First-principles data

PET-OMat-S (machine-learned potential) predicts that V₅C₆ (#65) has a lowest optical phonon at the zone centre (negative if imaginary) of -282.7 cm⁻¹.
GGA-PBEsol predicts that S (#152) has a lowest optical phonon at the zone centre (negative if imaginary) of 109.6 cm⁻¹.
GGA-PBEsol gives ZnIn₂SnN₄ (#6) a lowest optical phonon at the zone centre (negative if imaginary) of 80.47 cm⁻¹.
SevenNet-l3i5 (machine-learned potential) gives MgAg₂SnS₄ (#111) a lowest optical phonon at the zone centre (negative if imaginary) of 34.52 cm⁻¹.
MACE-MPA-0 (machine-learned potential) gives KCuZnO₂ (#12) a lowest optical phonon at the zone centre (negative if imaginary) of 57.22 cm⁻¹.
HSE gives Pt₂PbGe₂ (#194) a lowest optical phonon at the zone centre (negative if imaginary) of 33.72 cm⁻¹.
MACE-MPA-0 (machine-learned potential) predicts that Ag3Rh3Cu6Al4 (Cm) has a lowest optical phonon at the zone centre (negative if imaginary) of 37.70 cm⁻¹.
MACE-MPA-0 (machine-learned potential) predicts that Pd₅Ni₇ (#65) has a lowest optical phonon at the zone centre (negative if imaginary) of 76.63 cm⁻¹.
GGA-PBEsol predicts that InBPSb (#156) has a lowest optical phonon at the zone centre (negative if imaginary) of 54.17 cm⁻¹.
CHGNet 0.3.0 (machine-learned potential) predicts that GaCoF₆ (#148) has a lowest optical phonon at the zone centre (negative if imaginary) of 101.6 cm⁻¹.
SevenNet-0 (machine-learned potential) gives Nb2Ti4Mo3 (P-3m1) (remark: doubtful: it relaxed to a cell whose proportions differ from the given one's by over 8%) a lowest optical phonon at the zone centre (negative if imaginary) of 66.76 cm⁻¹.
GGA-PBEsol predicts that Lu₃In₅ (#65) has a lowest optical phonon at the zone centre (negative if imaginary) of 35.75 cm⁻¹.